First-principles data

When tetragonal Sc2RuC2 (P4/mbm) is calculated with r2SCAN, the absorption of a small sphere in water (400 to 700 nm) is 13 μm²/μm³ and the absorption of a small sphere in water (700 to 1350 nm) is 3.9 μm²/μm³.

When monoclinic La4CoAu2 (C2/m) is calculated with r2SCAN, the colour CIELAB (L*) is 79, the colour CIELAB (a*) is 1, the colour CIELAB (b*) is 2 and the colour CIELAB (C*) is 2.